Simulation summary

- MgTaCo2 (Fm-3m): LDA magnetization M 0.00 Bohr magnetons per atom
- MgAg2SiS2TeSe (Cc): r2SCAN effective mass of electrons 0.60 m₀